Computed values

| Compound | Space group | Method | Remark | ΔE relative to Cm [meV atom⁻¹] |
|---|---|---|---|---|
| SrSnSe2 | #26 | vdW-DF | - | 4.75 |
| Zn2SSe | #160 | MACE-MPA-0 (machine-learned potential) | - | -1.04 |
| gallium(II) bromide | #164 | r2SCAN | doubtful: it includes the strain energy of another functional's geometry | 233.0 |
| K2TaNbO6 | #225 | PBEsol | - | 2.38 |